Zr₂RuRh₅B (I4mm, tetragonal) | DFT (r2SCAN) | bulk modulus B: 241 GPa
Y6C2O2N (P-3m1) | DFT (r2SCAN) | bulk modulus B: 107 GPa
BaLu2PdO5 (Pnma) | DFT (r2SCAN) | bulk modulus B: 126 GPa
CaSi2 (I41/amd) | DFT (r2SCAN) | bulk modulus B: 66 GPa
Ag4Ni3O8 (C2/m) | r2SCAN+U+rVV10 | bulk modulus B: 138 GPa
ZnSnO₂F₂ (Pmma, orthorhombic) | DFT (r2SCAN) | bulk modulus B: 156 GPa
Ba3SnTe4Br2 (Cmc21) | DFT (r2SCAN) | bulk modulus B: 23 GPa
MgIn3SnP5 (P1) | r2SCAN+rVV10 | bulk modulus B: 68 GPa
CaNiCo₂O₆ (Cm, monoclinic) | DFT (r2SCAN) | bulk modulus B: 133 GPa
Sr3Al2Si3O12 (Ia-3d) | DFT (r2SCAN) | bulk modulus B: 163 GPa
TlHg₃Cd₃SnAs₃Se₁₂ (P1, triclinic) | r2SCAN+rVV10 | bulk modulus B: 25 GPa
InAl3Sb4 (P-43m) | r2SCAN+rVV10 | bulk modulus B: 54 GPa
RbBaSb (P6₃/mmc, hexagonal) | r2SCAN+rVV10 | bulk modulus B: 25 GPa
Lu₂PtC (R-3m, rhombohedral) | r2SCAN+rVV10 | bulk modulus B: 125 GPa
In₂Sb₃O₁₀ (P-42₁m, tetragonal) | DFT (PBEsol) | bulk modulus B: 176 GPa
NaLiSi₂ (C2/c, monoclinic) | DFT (r2SCAN) | bulk modulus B: 25 GPa